| compound | symmetry | method | formation energy from the elements [eV/atom] |
|---|---|---|---|
| Ni3Rh2Pt4 | C2/m | DFT-r2SCAN | -0.06 |
| KPdCl2F | No. 123 | DFT-r2SCAN | -1.57 |
| LaZn2Ge2 | P4/nmm | DFT-r2SCAN | -0.51 |
| La4AgGeN | Cmcm | DFT-r2SCAN | -0.81 |